Simulation summary

Task: estimate the DFT-r2SCAN result for an ordered alloy with Sc on 1 of 2 Al sites in AlN (P63mc) (wurtzite structure, neutral AlScN2 cell of symmetry P3m1, Sc fills whole (0001) planes, in tension along [0001], other stresses relaxed).
Answer: volumetric strain at a tensile strain of 15% 7.8 %, volumetric strain at a tensile strain of 17.5% 9.8 %, volumetric strain at a tensile strain of 20% 12.1 % and volumetric strain at a tensile strain of 22.5% 14.5 %

Q: What does DFT-r2SCAN give for tungsten (W) (Im3̄m) (under [111] uniaxial compressive stress)?
A: The dilatation ΔV/V0 at an applied compressive strain of 0.8% is -0.3 %, the dilatation ΔV/V0 at an applied compressive strain of 2% is -0.9 %, the dilatation ΔV/V0 at an applied compressive strain of 4% is -1.7 %, the dilatation ΔV/V0 at an applied compressive strain of 6% is -2.6 %, the dilatation ΔV/V0 at an applied compressive strain of 8% is -3.7 % and the dilatation ΔV/V0 at an applied compressive strain of 10% is -4.7 %.